the reaction HCl* → Cl* + H* on Mo(110) precovered with 10.7 O per nm² (1.12 nm² cell) was studied in optB88-vdW//rev-vdW-DF2 (remark: the same calculation in rev-vdW-DF2 missed its lab check on clean surfaces' barriers; an adsorbed state may be short-lived; the layer has a lower arrangement that the search missed; the saddle is mainly another motion than the bond's breaking), where its reaction barrier measured from the adsorbed reactant equals 0.34 eV.